First-principles data

Q: What does DFT-PBEsol give for Ca2N2S (C2/c) (+1.6% [010] uniaxial strain)?
A: The density of states within about 0.2 eV of the Fermi energy is 0.518 states/eV per atom, the E(ε) − E(0) is 0.937 meV/atom and the σ (uniaxial, tension positive) is 1.051 GPa.

Task: estimate the SG4 result for B1 zirconium(IV) carbide (+1% [111] uniaxial strain).
Answer: density of states within about 0.2 eV of the Fermi energy 0.153 states/eV per atom, mean Fermi velocity ⟨v_F⟩ 5.440 10⁵ m/s, E(ε) − E(0) 1.513 meV/atom and σ (uniaxial, tension positive) 3.867 GPa

Q: What does DFT-HSE06 give for CoPt2Al4 (R-3m) (+2.4% biaxial strain in the (0001) plane)?
A: The density of states within about 0.2 eV of the Fermi energy is 0.140 states/eV per atom, the E(ε) − E(0) is 16.53 meV/atom and the half-trace of the in-plane stress tensor (compression negative) is 7.429 GPa.

Task: estimate the DFT-r2SCAN result for Mo3Rh2Co (P-6m2) (at 4 GPa).
Answer: density of states within about 0.2 eV of the Fermi energy 0.931 states/eV per atom, spin polarisation of the electronic states near the Fermi level -5.03 % and largest atomic spin magnetic moment 1.183 μ_B

Q: What does DFT-r2SCAN give for CuCo2Nb3 (P-3m1) (-1% [11-20] uniaxial strain)?
A: The density of states within about 0.2 eV of the Fermi energy is 0.801 states/eV per atom, the E(ε) − E(0) is 0.892 meV/atom and the σ (uniaxial, tension positive) is -2.079 GPa.

Task: estimate the DFT (LDA) result for RhFe3 (Pm-3m) (remark: not the ground state).
Answer: density of states within about 0.2 eV of the Fermi energy 1.466 states/eV per atom, mean Fermi velocity ⟨v_F⟩ 3.882 10⁵ m/s, largest atomic spin magnetic moment 0.000 μ_B and spin polarisation of the electronic states near the Fermi level -44.50 %

Task: estimate the HSE12s result for ScHf3C2S2 (P3m1).
Answer: density of states within about 0.2 eV of the Fermi energy 0.272 states/eV per atom

Q: What does DFT (LDA) give for Pd2VTiSi4 (P4/mmm)?
A: The density of states within about 0.2 eV of the Fermi energy is 0.633 states/eV per atom.

Q: What does WC give for CsCl-type PdCa?
A: The density of states within about 0.2 eV of the Fermi energy is 0.399 states/eV per atom.

Task: estimate the DFT-HSE06 result for Sn2Si2CGe3 (Amm2) (ε = -4.5% along [001], all other strain components zero) (remark: doubtful: the k-mesh, or the interpolation on it, may be too coarse).
Answer: density of states within about 0.2 eV of the Fermi energy 0.087 states/eV per atom

Task: estimate the DFT-PBEsol result for ordered SrCd2Al0.5In0.5Si (C2) (under an applied pressure of 0.5 GPa).
Answer: density of states within about 0.2 eV of the Fermi energy 0.227 states/eV per atom

Q: What does AM05 give for SnHgAu2SeTe3 (Cm)?
A: The density of states within about 0.2 eV of the Fermi energy is 0.150 states/eV per atom.